{"formula": "GaNi7", "sg": "Fm-3m, no. 225", "case": "H_i", "xc": "r²SCAN", "binding energy of one added H atom [eV]": 0.11, "volume that one added H atom takes up [Å³]": 2.4, "change of the cell's net moment with one H atom added [μB]": -0.27, "net moment lost on adding one H atom [μB]": 0.27}
{"formula": "BiScB2O6", "sg": "R-3, no. 148", "xc": "G0W0 with spin-orbit coupling", "calculated band gap [eV]": 5.24}